Simulation summary

Crystal  Symmetry  System  Method  Result
rhombohedral Sn2Si5C6Ge  R3m  at 5 GPa  SG4  density of states within about 0.4 eV of the Fermi energy 0.099 states/eV per atom
HfZrMo4O16  C2  at 10 GPa  r2SCAN meta-GGA  length of lattice vector a 11.48 Å; b lattice parameter 7.420 Å; c-axis lattice parameter 7.258 Å; crystallographic density D_x 5.776 g/cc; average nearest-neighbour interatomic distance 1.815 Å; shortest Hf–X distance (X in the first shell) 2.075 Å